r2SCAN gives the stacking fault (3,2) on (0001) in carborundum in P6₃mc (4H polytype, Zhdanov symbol read towards the Si-terminated face, fault-fault separation of 53 Å) (remark: not checked against measurements) a calculated decrease in band gap of 0.195 eV, a ΔE_VBM (E_VBM minus that of the perfect crystal) of 0.004 eV and a conduction band minimum relative to that of the pristine bulk of -0.190 eV.

TASK on r2SCAN geometries predicts that the I3 (T2) stacking fault on (0001) in zinc(II) sulfide in P6₃mc (repeat distance 50 Å) (remark: not checked against measurements) has a calculated decrease in band gap of 0.018 eV, a ΔE_VBM (E_VBM minus that of the perfect crystal) of 0.000 eV and a conduction band minimum relative to that of the pristine bulk of -0.018 eV.

r2SCAN predicts that the inversion domain boundary of the type IDB* on (11-20) in gallium(III) phosphide in P6₃mc (repeat distance 29 Å) (remark: not checked against measurements; a shift away from the gap comes only from the repetition) has a calculated decrease in band gap of 0.000 eV, a ΔE_VBM (E_VBM minus that of the perfect crystal) of -0.012 eV and a conduction band minimum relative to that of the pristine bulk of -0.013 eV.